Simulation summary

Q: What does DFT (r2SCAN) give for trigonal SrPdWO6 in P312, No. 149?
A: The elastic constant C11 is 208 GPa, the elastic constant C12 is 106 GPa, the elastic constant C13 is 66.2 GPa, the elastic constant C33 is 106 GPa, the elastic constant C44 is 40.4 GPa and the elastic constant C15 is -13.7 GPa.

Task: estimate the r2SCAN+rVV10 result for tetragonal CaIn2Te4 in I422, No. 97 (T = 300 K).
Answer: a-axis lattice thermal conductivity of a single 100 nm grain 0.36 W/(m K), lattice thermal conductivity along the b axis within a single 100 nm grain 0.36 W/(m K) and single-grain lattice thermal conductivity κ_l (c axis, 100 nm grain) 0.96 W/(m K)